Simulation summary

RPBE run on PdSi in Pnma, V_Pd-V_Si divacancy (remark: the same calculation in r2SCAN missed its lab check on diffusion in compounds; a lower path may exist) finished: Em (∥ a) = 0.84 eV, Ea for diffusion ∥ a, including the formation energy, stoichiometric material at 300 °C = 2.20 eV, migration energy along the b axis = 0.75 eV, activation energy Q for diffusion ∥ b, defect formation energy plus migration barrier, stoichiometric compound at 300 °C = 2.11 eV, migration energy along the c axis = 0.84 eV, c-axis diffusion activation energy Q, E_f + Em, stoichiometric composition at 300 °C = 2.20 eV
GGA-PBEsol run on isolated F adatom on Cu(100) (remark: not checked against measurements) finished: adatom adsorption energy, E_ads = E(slab+atom) − E(slab) − E(atom) = -4.328 eV